Calculated properties

monoclinic CaLi2I4 (space group C2/m), (110) surface plane, film thickness 13.0 Å | DFT-PBEsol | ionisation energy 6.5 eV